First-principles data

ZrMnRuRh in F-43m by r2SCAN => local magnetic moment on Zr -0.11 μB, local magnetic moment on Mn 3.94 μB, local magnetic moment on Ru 0.39 μB, local magnetic moment on Rh 0.37 μB
TbNiIn2 in Cmcm by r2SCAN => partial DOS of Tb 5d states at E_F per eV and Tb atom 0.70, partial DOS of Ni 3d states at E_F per eV and Ni atom 0.32, partial DOS of In 5s states at E_F per eV and In atom 0.026, partial DOS of In 5p states at E_F per eV and In atom 0.27
CaAgGa2 in Cmcm by r2SCAN => mean Bader atomic volume of calcium 13.9 Å3, mean Bader atomic volume of silver 23.3 Å3, mean Bader atomic volume of gallium 21.3 Å3
Ca2Sn2Bi3 in C2/m by r2SCAN+rVV10 => CIE 1976 lightness 78, a* 1, yellowness (b*) -4, C* 4